DFT results

PBEsol, quasi-harmonic to first order gives TbNiIn2 in Cmcm an orientationally averaged linear TEC α at T = 300 K (GGA-PBEsol) of 13.3 ppm/K, an average αL (PBEsol, 300–1000 K) of 13.7 ppm/K, a PBEsol Grüneisen parameter γ at 300 K of 1.78 and an αV BT (300 K, PBEsol) of 3.60 MPa/K.

r2SCAN+rVV10 predicts that O7Se2Ti in No. 143 has a net magnetic moment μ of 0.00 Bohr magnetons per atom.

r2SCAN meta-GGA predicts that InLiNbRh in No. 216 has a theoretical E_gap of 0.74 eV.

r2SCAN+rVV10 gives Cs2PdSeTe in No. 44 a formation energy from the elements of -1.01 eV atom⁻¹.